{"compound": "reaction Ir(CH2CHCHCH2)(Cp)* → Ir(CH2CHCCH2)(Cp)* + H* on Ir(211) precovered with 1.6 (Cp) per nm²", "system": "supercell area of 1.82 nm²", "method": "harmonic transition-state theory on rev-vdW-DF2", "remark": "this method missed its lab check on clean surfaces' barriers; may be too fast, as any rise to the separated fragments isn't counted", "log10 of the rate constant of the forward reaction in s⁻¹ at 200 °C": 4.2, "log10 of the rate constant of the forward reaction in s⁻¹ at 300 °C": 5.7, "log10 of the rate constant of the forward reaction in s⁻¹ at 400 °C": 6.7, "common logarithm of the reaction probability per surface collision from the gas phase at 300 °C, layer blocking not included": 0.0}
{"compound": "C interstitial near the SiO2/Si3N4 interface", "system": "1.3 Å into the amorphous SiO2 from interface 2, bonded to 1 N + 1 O + 1 Si at charge +2, bonded to 1 O + 2 Si at charge -2", "method": "TASK", "remark": "one site in one model; shallow levels aren't counted; the defect moves or rebonds away from this site", "thermodynamically stable charge state with EF at the valence band maximum of amorphous Si3N4 [e]": 0.00, "stable defect charge for the Fermi level at the bottom of the conduction band of amorphous Si3N4 [e]": -2}
{"compound": "gaseous SnMe3(GeH3)", "system": "name: (germyl)trimethyltin", "method": "G0W0@ωB97X-D3(BJ)//ωB97X-D3(BJ)", "binding energy of occupied level 1, counted from the highest, with levels of like energy grouped [eV]": 9.4}
{"compound": "amorphous In2O3", "system": "O atom (neighbours In at 2.07 Å (which has 5 O), In at 2.15 Å (5 O), In at 2.21 Å (6 O), In at 2.30 Å (6 O)), quenched structure 5, no defects, broadening of 1 eV, energy axis shifted so the ZnO peak matches experiment", "method": "LAK with a full core hole on r²SCAN geometries", "remark": "such values missed their lab check; a learned potential made the glass", "leading-edge position of the O K-edge XAS at σ_abs = 0.25 Mb [eV]": 531.32, "absorption-weighted mean photon energy ⟨E⟩ at the O K edge from 528 to 548 eV [eV]": 538.51, "E_peak (O K-edge XAS, peak 1 of 3) [eV]": 532.9, "E_peak (O K-edge XAS, 2nd of 3 peaks) [eV]": 537.8, "O K-edge photoabsorption peak location (no. 3 of 3) [eV]": 540.8}
{"compound": "amorphous mixed oxide of indium, gallium and zinc in the atomic proportions 1:4:1", "system": "O atom (bonded to 1 In and 2 Ga; to 1 In, 2 Ga and 1 Zn without the defect; 3.42 Å from the defect) at interstitial H (charge -1; as a hydroxyl; nearest metals Ga at 2.5 Å, Ga at 2.5 Å, Ga at 2.7 Å, Ga at 2.9 Å and Zn at 2.9 Å)", "method": "r2SCAN meta-GGA", "remark": "not checked against measurements; a learned potential made the glass; metals trap two of the electrons, and in HSE06 such forms are almost never as stable as charge +1; includes a lasting rearrangement of the glass; without the cell's charged background, about 0.2 eV higher per unit of positive charge; with the core hole its sign may differ", "initial-state ΔBE(O 1s) vs. the O mean in the defect-free film [eV]": -0.48, "O 1s binding energy shift in the initial-state approximation, relative to the same atom without the defect [eV]": -0.59}
{"compound": "the second intermediate in the aqueous oxidation of the Si-Si bond of Si(OH)2-Si on an edge of a ten-atom cage cut from silicon and capped with H, as on a (100) face (a cluster model of silicon) by H2O2 with F⁻", "system": "3 further explicit waters, etchant at 1 mol/L, its parts already together, multistep oxidation; at this point: with the bond broken and a new group on the center", "method": "ωB97M-V/SMD//B3LYP-D4", "net atomic charge of the silicon centre from intrinsic atomic orbitals [e]": 1.60, "q_IAO(leaving Si) [e]": -0.41, "bond order (Wiberg) of the new Si–F linkage": 0.61}
{"compound": "bare buckled-dimer Si(100)-p(2×2) surface", "system": "band of the antisymmetric Si-C stretch of CH3 bonded to Si (mixed with the rock of CH3 bonded to Si; the higher in wavenumber of 2 such; one mode per cell) at the reacting site after the step SiMe3Cl → SiMe3* + Cl*, 1.2 nm² surface cell", "method": "rev-vdW-DF2", "remark": "the product may have lower forms", "harmonic wavenumber [cm-1]": 730}
{"compound": "indium phosphide InP", "system": "As atom occupying an In lattice site, M_tot = 1 μ_B at q = +1, M_tot = 0 μ_B at q = 0", "method": "r2SCAN meta-GGA", "configuration-coordinate difference ΔQ between the q = +1 and q = 0 equilibrium geometries [amu^½ Å]": 1.63, "maximum ionic displacement between the +1 and 0 charge states [Å]": 0.08}